Ru2NiCu in P4/mmm, neutral Ru-on-Cu antisite, relative to the pure elements, supercell of 36 atoms / MACE-MPA-0 (machine-learned potential) / formation energy: -0.37 eV
ScHf6N8 in Fm-3m, neutral Sc-on-Hf antisite, relative to the pure elements, supercell of 30 atoms / PBEsol / formation energy: -0.12 eV
Ti9VSi6 in P312, neutral missing Ti atom (site 3 of 4), relative to the pure elements, supercell of 32 atoms / PBEsol / formation energy: 3.29 eV
Ag3PtF7 in Cm, neutral Pt self-interstitial, relative to the pure elements, supercell of 33 atoms / BLYP (remark: doubtful: it includes the strain energy of another functional's geometry) / formation energy: 1.99 eV
Zr3Ta5C8 in C2/m, neutral missing C atom (site 3 of 4), relative to the pure elements, supercell of 48 atoms / r²SCAN+SOC (remark: doubtful: it includes the strain energy of another functional's geometry) / formation energy: 0.69 eV
ZnO in P3m1, neutral missing O atom (site 2 of 5), O-rich case, periodic cell with 30 atoms / r2SCAN / formation energy: 4.15 eV
La6P5S in C2/m, neutral missing P atom (site 2 of 3), relative to the pure elements, supercell of 36 atoms / r²SCAN+SOC (remark: doubtful: it includes the strain energy of another functional's geometry) / formation energy: 3.99 eV
ScGa3Al3N7 in Cm, neutral missing Al atom (site 3 of 3), relative to the pure elements, supercell of 42 atoms / HSE06 (remark: doubtful: it includes the strain energy of another functional's geometry) / formation energy: 9.59 eV
HfZrS2Se2 in P2/m, neutral Hf self-interstitial, relative to the pure elements, supercell of 24 atoms / MS-PBEl (remark: doubtful: it includes the strain energy of another functional's geometry) / formation energy: -1.19 eV
Sc6InS4 in P21/m, neutral missing Sc atom (6-fold site), relative to the pure elements, supercell of 44 atoms / PET-OMat-S (machine-learned potential) / formation energy: 1.43 eV
Fe6Co2PdNi3 in P2/m, neutral Ni-on-Fe antisite (next to 3 Co, 4 Fe, 3 Ni and 2 Pd), relative to the pure elements, supercell of 24 atoms / WC (remark: doubtful: it includes the strain energy of another functional's geometry) / formation energy: -0.16 eV
U2IrC2 in I4/mmm, neutral H interstitial, 25-atom cell, from the pure elements / optB86b-vdW (remark: doubtful: it includes the strain energy of another functional's geometry) / formation energy: -0.06 eV
LaIrGe2Si in I4mm, neutral Si-on-Ge antisite, relative to the pure elements, supercell of 25 atoms / rev-vdW-DF2 (remark: doubtful: it includes the strain energy of another functional's geometry) / formation energy: -0.29 eV
Rh7Ga in Fm-3m, neutral missing Ga atom, Ga-rich case, periodic cell with 32 atoms / HSE06 (remark: doubtful: it includes the strain energy of another functional's geometry) / formation energy: 3.97 eV
Sn3Ge4Si5 in Pm, neutral missing Si atom (site 4 of 5), relative to the pure elements, supercell of 24 atoms / HSE06 (remark: doubtful: it includes the strain energy of another functional's geometry) / formation energy: 2.12 eV
Ca2Au3InAl4 in P-4m2, neutral N interstitial, relative to the pure elements, supercell of 30 atoms / r2SCAN / formation energy: -0.44 eV
Ca3PdIn3Ge2 in P31m, neutral missing In atom, relative to the pure elements, supercell of 27 atoms / HSE06 (remark: doubtful: it includes the strain energy of another functional's geometry) / formation energy: 1.58 eV
MgCd6Se3Te4 in R3m, neutral missing Te atom (site 3 of 4), relative to the pure elements, supercell of 42 atoms / BEEF-vdW (remark: doubtful: it includes the strain energy of another functional's geometry) / formation energy: 1.89 eV
KLaGeSe4 in P21, neutral K interstitial, 28-atom cell, from the pure elements / LAK (remark: doubtful: it includes the strain energy of another functional's geometry) / formation energy: 0.04 eV
Mo2CoAl9 in P1, neutral missing Al atom (site 2 of 5), relative to the pure elements, supercell of 36 atoms / r2SCAN / formation energy: 1.93 eV
Pt2NiCuAl6 in P3m1, neutral missing Al atom (next to 3 Cu and 3 Pt), relative to the pure elements, supercell of 30 atoms / PET-MAD-S 1.6 (machine-learned potential) / formation energy: 1.84 eV
Sr2CoCuP2 in P-6m2, neutral missing Sr atom, relative to the pure elements, supercell of 24 atoms / r2SCAN (remark: doubtful) / formation energy: 2.44 eV
PrBi2O4Br in P4/mmm, neutral O self-interstitial, relative to the pure elements, supercell of 32 atoms / r2SCAN / formation energy: 1.61 eV
Ga3Al4N7 in C2/m, neutral missing Ga atom (site 2 of 2), relative to the pure elements, supercell of 42 atoms / r²SCAN+rVV10 (remark: doubtful: it includes the strain energy of another functional's geometry) / formation energy: 5.33 eV
La7Ir3 in P63mc, neutral La vacancy (site 3 of 3), 40-atom cell, La-rich / PBEsol / formation energy: 1.99 eV
LiCaAs in P4/nmm, neutral As-on-Li antisite, relative to the pure elements, supercell of 24 atoms / r2SCAN / formation energy: 2.76 eV
Mg3Y3CuZnGa in P3, neutral missing Y atom, relative to the pure elements, supercell of 27 atoms / WC (remark: doubtful: it includes the strain energy of another functional's geometry) / formation energy: 3.28 eV
Y6Si2SbTe3 in P-1, neutral Sb-on-Si antisite, relative to the pure elements, supercell of 36 atoms / HSE06 (remark: doubtful: it includes the strain energy of another functional's geometry) / formation energy: -0.91 eV
SrH2S2 in P-3m1, neutral missing S atom, relative to the pure elements, supercell of 45 atoms / r²SCAN+rVV10 / formation energy: 2.42 eV
Ti3PtO in I4/mcm, neutral missing O atom, relative to the pure elements, supercell of 40 atoms / PBEsol / formation energy: 5.90 eV
Cd8S4SeTe3 in P1, neutral S vacancy (site 1 of 4), 32-atom cell, from the pure elements / r2SCAN (remark: doubtful: it includes the strain energy of another functional's geometry) / formation energy: 2.91 eV
AlB2-type NbB2, neutral H interstitial, Nb-rich case, periodic cell with 24 atoms / PBEsol / formation energy: 2.09 eV